Computed values

Crystal & Space group & System & Method & Remark & Result \\
\hline
amorphous HfO2 with 6.7 OH per nm² & - & (cyclopentadienyl)tris(dimethylamido)hafnium adsorbed on a full inhibitor layer of hexafluoroacetylacetone (enol) (bound by Hhfac + OH* → C5HO2F6* + H2O; 2.5 per nm²), less one molecule per cell,, 1.19 nm² cell & HSE06-D3(BJ)//r²SCAN+rVV10 & not checked against measurements; one patch of a glass that a learned potential made; the reference layer relaxed to a lower form & adsorption energy for molecular (undissociated) adsorption, negative if favorable -1.00 eV \\
clean molybdenum (110) surface & - & reaction MoCl5 → MoCl5* (between the inhibitors) at a full inhibitor layer of 1-octanethiol (bound by OctSH → C8H17S* + ½ H2; 5.9 per nm²), less one molecule per cell,, supercell area of 1.54 nm² & optB88-vdW//r²SCAN+rVV10 & not checked against measurements; the adsorbed precursor is ionized, so this holds only at about one per cell; the inhibitors move aside, over an unknown barrier; the reference layer relaxed to a lower form; the top may be a constrained point on the way into the layer & barrier height measured from the adsorbed state 1.12 eV \\
wurtzite AlN & P63mc & P on Al's site, charge -3, spin 1/2, about C1 symmetry, nucleus: Al with 4 N at 1.82 to 1.89 Å, 3.13 Å from the atom with the most spin & hybrid DFT (HSE06) & this charge is never the stable one; the isotropic part lacks core polarization & isotropic hyperfine parameter a for ²⁷Al 41.6 MHz; b(²⁷Al) = (A$_{∥}$ − A$_{iso}$)/2 2.59 MHz \\
the product complex of the gas-phase abstraction ReCl5 + SiH3 → ReCl4 + SiH3Cl & - & quartet & ωB97X-D3(BJ) & - & r_Re–Cl (bond cleaved in the reaction) 2.55 Å; Mayer bond order of the Re–Cl bond broken in the reaction 0.40; Si-Cl bond distance (bond that forms during the reaction) 2.12 Å; Mayer bond order of the Si–Cl bond formed in the reaction 0.90 \\